Calculated properties

Formula, Symmetry, Case, Method, Remark, Relaxation volume ΔV_rel [Å3]
theta-tantalum nitride, P-6m2, "interstitial helium, in the energetically most favorable arrangement on its migration route", RPBE, not checked against measurements, 5.0